{"formula": "(1 1 0)-oriented RuPd₅GeSi₂ surface", "sg": "Amm2", "case": "5.2 Å thick layer", "xc": "PET-OMAD-S (machine-learned potential)", "surface energy [J/m²]": 1.80}
{"formula": "(1 0 0)-oriented PrSn₂ surface", "sg": "Cmmm", "case": "4.5 Å thick layer", "xc": "SOGGA", "remark": "doubtful: it includes the strain energy of another functional's geometry", "surface energy [J/m²]": 1.04}
{"formula": "(0 0 1)-oriented Rh₂In₅ surface", "sg": "C2/m", "case": "14.3 Å thick layer", "xc": "HSE", "remark": "doubtful: it includes the strain energy of another functional's geometry", "surface energy [J/m²]": 1.00}
{"formula": "(0 1 0)-oriented Ca₂SnSe₄ surface", "sg": "Pbam", "case": "5.8 Å thick layer", "xc": "r²SCAN", "surface energy [J/m²]": 0.64}